Al2Ge2O7 (Fdd2) / HSE06 with spin-orbit coupling where it matters, over all directions / electron effective mass m* 0.40 mₑ
BaPbS2 (Amm2) / r2SCAN+rVV10, without spin-orbit coupling, over all directions / electron effective mass m* 0.47 mₑ